amorphous InGaZnO4 of low density (4.75 g/cm³), In atom (bonded to 5 O at 2.05 to 2.24 Å) (the higher in coupling of 2 such), defect-free, quenched sample 3 by r²SCAN with semicore states (remark: such values missed their lab check, which had only other elements; a learned potential made the glass) -> indium-115 quadrupolar coupling C_Q 155 MHz
amorphous 4:2:3 indium-gallium-zinc oxide, In atom (bonded to 6 O; to 4 O without the defect; 2.76 Å from the defect) at interstitial H (charge +1; as a hydroxyl; nearest metals Zn at 2.4 Å, Zn at 2.5 Å, Zn at 2.6 Å, In at 2.8 Å and In at 3.6 Å) by r2SCAN (remark: such values missed their lab check, which had only other elements; a learned potential made the glass; includes a lasting rearrangement of the glass) -> indium-115 quadrupolar coupling C_Q -205 MHz, EFG asymmetry parameter η 0.76
amorphous In2O3, In atom (bonded to 5 O; 2.82 Å from the defect) at interstitial H (charge -1; as a hydroxyl; nearest metals In at 2.5 Å, In at 2.5 Å, In at 2.6 Å, In at 2.8 Å and In at 2.8 Å) by LAK on r²SCAN geometries (remark: such values missed their lab check, which had only other elements; a learned potential made the glass; it may ionize in a larger cell; metals trap two of the electrons, and in HSE06 such forms are almost never as stable as charge +1; includes a lasting rearrangement of the glass) -> indium-115 quadrupolar coupling C_Q 123 MHz
amorphous 3:1:2 indium-gallium-zinc oxide, In atom (bonded to 6 O; 3.60 Å from the defect) at interstitial H (charge -1; as H on metal; nearest metals Zn at 1.7 Å, Zn at 1.7 Å, In at 3.0 Å, In at 3.2 Å and Ga at 3.3 Å) by HSE06 on r²SCAN geometries (remark: such values missed their lab check, which had only other elements; a learned potential made the glass; the structure isn't a minimum in HSE06; usually not the lowest form at this charge; includes a lasting rearrangement of the glass) -> indium-115 quadrupolar coupling C_Q -116 MHz
a-In-Zn-O (cation ratio In:Zn = 5:1), In atom (bonded to 6 O at 2.12 to 2.48 Å), pristine, quenched model 1 by r2SCAN (remark: such values missed their lab check, which had only other elements; a learned potential made the glass) -> indium-115 quadrupolar coupling C_Q 225 MHz, EFG asymmetry parameter η 0.31
amorphous 5:1:3 indium-gallium-zinc oxide, In atom (bonded to 6 O at 2.07 to 2.54 Å), pristine, quenched model 4 by r2SCAN (remark: such values missed their lab check, which had only other elements; a learned potential made the glass; the sign means little, as η is near 1) -> indium-115 quadrupolar coupling C_Q 212 MHz, EFG asymmetry parameter η 0.97
amorphous In-Ga-Zn oxide (In:Ga:Zn = 2:3:1), In atom (bonded to 6 O; 2.64 Å from the defect) at interstitial H (charge +1; as a hydroxyl; nearest metals Ga at 2.6 Å, In at 2.6 Å, Ga at 2.7 Å, In at 2.8 Å and In at 3.0 Å) by HSE06 on r²SCAN geometries (remark: such values missed their lab check, which had only other elements; a learned potential made the glass) -> indium-115 quadrupolar coupling C_Q 201 MHz
amorphous In-Ga-Zn oxide (In:Ga:Zn = 1:4:1), In atom (bonded to 6 O; 2.67 Å from the defect) at interstitial H (charge +1; as a hydroxyl; nearest metals In at 2.5 Å, In at 2.7 Å, Ga at 3.0 Å, In at 3.2 Å and In at 3.3 Å) by HSE06 on r²SCAN geometries (remark: such values missed their lab check, which had only other elements; a learned potential made the glass) -> indium-115 quadrupolar coupling C_Q -167 MHz
amorphous 4:1:1 indium-gallium-zinc oxide, In atom (neighbours O at 2.16, 2.20, 2.20, 2.31 and 2.44 Å; H at 1.86 Å; nearest metal In at 3.09 Å; 1.86 Å from the defect) at interstitial H (charge -1; as H on metal; nearest metals In at 1.9 Å, In at 2.2 Å, In at 2.5 Å, In at 2.6 Å and Zn at 3.2 Å) by HSE06 on r²SCAN geometries (remark: such values missed their lab check, which had only other elements; a learned potential made the glass; usually not the lowest form at this charge; includes a lasting rearrangement of the glass) -> indium-115 quadrupolar coupling C_Q 274 MHz, EFG asymmetry parameter η 0.68
a-In-Zn-O (cation ratio In:Zn = 2:1), In atom (bonded to 4 O and 1 H; to 5 O without the defect; 2.17 Å from the defect) at an O vacancy holding one H (charge +1; as H on metal; the missing O was bonded to 4 In; nearest metals In at 2.1 Å, In at 2.2 Å, In at 2.6 Å, In at 3.0 Å and In at 3.5 Å) by LAK on r²SCAN geometries (remark: such values missed their lab check, which had only other elements; a learned potential made the glass) -> indium-115 quadrupolar coupling C_Q 147 MHz
amorphous 2:1:1 indium-gallium-zinc oxide, In atom (bonded to 5 O; to 6 O without the defect; 2.45 Å from the defect) at an O vacancy (charge +2; the missing O was bonded to 2 In and 1 Zn; nearest metals In at 2.5 Å, In at 2.5 Å, Zn at 2.6 Å, Ga at 2.7 Å and Ga at 3.4 Å) by r2SCAN (remark: such values missed their lab check, which had only other elements; a learned potential made the glass; the sign means little, as η is near 1) -> indium-115 quadrupolar coupling C_Q -286 MHz, EFG asymmetry parameter η 0.99
amorphous In-Ga-Zn oxide (In:Ga:Zn = 3:2:1), In atom (bonded to 5 O; to 6 O without the defect; 3.15 Å from the defect) at interstitial H (charge +1; as a hydroxyl; nearest metals Ga at 2.4 Å, Zn at 2.5 Å, Ga at 3.1 Å, In at 3.2 Å and Zn at 3.7 Å) by r2SCAN (remark: such values missed their lab check, which had only other elements; a learned potential made the glass) -> indium-115 quadrupolar coupling C_Q 238 MHz, EFG asymmetry parameter η 0.77
a-In-Ga-O (cation ratio In:Ga = 3:1), In atom (bonded to 6 O; 3.67 Å from the defect) at an O vacancy (charge +2; the missing O was bonded to 2 In and 1 Ga; nearest metals In at 2.4 Å, In at 2.5 Å, Ga at 3.0 Å, In at 3.2 Å and Ga at 3.4 Å) by r2SCAN (remark: such values missed their lab check, which had only other elements; a learned potential made the glass; the sign means little, as η is near 1) -> indium-115 quadrupolar coupling C_Q -209 MHz, EFG asymmetry parameter η 0.93
amorphous In-Zn oxide (In:Zn = 1:2), In atom (with a share of the trapped electrons; neighbours O at 2.12, 2.13, 2.25, 2.40 and 2.57 Å; nearest metal Zn at 2.68 Å; 3.93 Å from the defect) at interstitial H (charge -1; as a hydroxyl; nearest metals Zn at 2.4 Å, In at 2.4 Å, In at 2.8 Å, Zn at 3.0 Å and In at 3.0 Å) by HSE06 on r²SCAN geometries (remark: such values missed their lab check, which had only other elements; a learned potential made the glass; it may ionize in a larger cell; metals trap two of the electrons, and in HSE06 such forms are almost never as stable as charge +1; the sign means little, as η is near 1) -> indium-115 quadrupolar coupling C_Q -232 MHz, EFG asymmetry parameter η 0.94
amorphous 1:3:2 indium-gallium-zinc oxide, In atom (bonded to 6 O; 2.90 Å from the defect) at interstitial H (charge -1; as a hydroxyl; nearest metals Ga at 2.4 Å, Zn at 2.6 Å, In at 2.9 Å, Zn at 3.0 Å and Zn at 3.0 Å) by LAK on r²SCAN geometries (remark: such values missed their lab check, which had only other elements; a learned potential made the glass; metals trap two of the electrons, and in HSE06 such forms are almost never as stable as charge +1; includes a lasting rearrangement of the glass) -> indium-115 quadrupolar coupling C_Q 324 MHz
amorphous 5:1:6 indium-gallium-zinc oxide, In atom (bonded to 5 O at 2.09 to 2.54 Å), pristine, quenched model 1 by r²SCAN with semicore states (remark: such values missed their lab check, which had only other elements; a learned potential made the glass) -> indium-115 quadrupolar coupling C_Q 309 MHz
amorphous In-Ga oxide (In:Ga = 1:2), In atom (bonded to 6 O; 2.69 Å from the defect) at interstitial H (charge -1; as H on metal; nearest metals Ga at 1.8 Å, In at 1.9 Å, In at 2.7 Å, Ga at 2.9 Å and Ga at 3.4 Å) by HSE06 on r²SCAN geometries (remark: such values missed their lab check, which had only other elements; a learned potential made the glass; usually not the lowest form at this charge) -> indium-115 quadrupolar coupling C_Q 196 MHz
amorphous 1:1:2 indium-gallium-zinc oxide, In atom (bonded to 5 O; 2.12 Å from the defect) at an O vacancy (charge +2; the missing O was bonded to 1 In and 3 Zn; nearest metals In at 2.1 Å, Zn at 2.3 Å, Zn at 2.5 Å, Zn at 2.8 Å and Ga at 3.4 Å) by HSE06 on r²SCAN geometries (remark: such values missed their lab check, which had only other elements; a learned potential made the glass) -> indium-115 quadrupolar coupling C_Q 301 MHz
amorphous 10:1:1 indium-gallium-zinc oxide, In atom (bonded to 5 O and 1 H; to 6 O without the defect; 2.12 Å from the defect) at an O vacancy holding one H (charge -1; as H on metal; the missing O was bonded to 4 In; nearest metals In at 1.7 Å, In at 1.9 Å, In at 2.2 Å, In at 3.1 Å and In at 3.7 Å) by r2SCAN (remark: such values missed their lab check, which had only other elements; a learned potential made the glass; it may ionize in a larger cell; metals trap two of the electrons, and in HSE06 such forms are almost never as stable as charge +1) -> indium-115 quadrupolar coupling C_Q -153 MHz, EFG asymmetry parameter η 0.60
amorphous 1:3:6 indium-gallium-zinc oxide, In atom (bonded to 5 O at 2.08 to 2.19 Å), pristine, quenched model 2 by r²SCAN with semicore states (remark: such values missed their lab check, which had only other elements; a learned potential made the glass) -> indium-115 quadrupolar coupling C_Q 182 MHz